DFT results

Calculations on an O atom (bonded to 3 Ga; 2.98 Å from the defect) at an O vacancy (charge +2; the missing O was bonded to 3 Ga; nearest metals Ga at 1.7 Å, Ga at 2.1 Å, Ga at 2.2 Å, Ga at 2.4 Å and Ga at 3.2 Å) in non-crystalline In-Ga oxide of metal composition In:Ga = 1:5 with LAK on r2SCAN geometries (remark: such values missed their lab check; a learned potential made the glass) yield a ¹⁷O QCC (C_Q) of 5.58 MHz. With transition-state theory on r2SCAN+rVV10, we obtain for dicarbonyl(cyclopentadienyl)(ethyl)ruthenium adsorbed on a-Si3N4 surface bearing 4.3 NH2 groups and 4.3 NH groups per nm² (1.16 nm² cell, gas at 10 Pa) (remark: not checked against measurements; one patch of a glass that a learned potential made; the slab has a lower form) a log10 of the equilibrium fractional coverage by the intact molecule at 250 °C, ignoring reactions of -6.8. Calculations on the reaction Si-CH3 + H2 → Si-H + CH4 of one molecule with one Si-CH3 bond in porous organosilicate glass (SiCOH) with a CH3:Si ratio of 2:3 (Si27C18O45H54 model) (at one 1.84 Å bond picked for a low transition state, with the attacked Si bonded to 3 O and 1 C, and the leaving C to 3 H and 1 Si at angles of 110°, 111° and 111° to the bond) with PBE0-D3(BJ) on r2SCAN+rVV10 geometries (remark: not checked against measurements; the glass is a bond-switching model) yield an energy of the unreacted molecule adjacent to the bond vs. the isolated molecule and guest-free glass of -0.08 eV. Calculations on a freestanding (001)-oriented tetragonal HfO2 (P42/nmc) thin film with a thickness of 6 cation layers (indexed on a 3.6 × 3.6 × 5.2 Å cell, 1×2 cell, bare) with PBEsol on r2SCAN+rVV10 geometries (remark: not checked against measurements) yield a bulk energy difference ΔE, parent phase minus monoclinic (P21/c) phase of 134.8 meV per cation.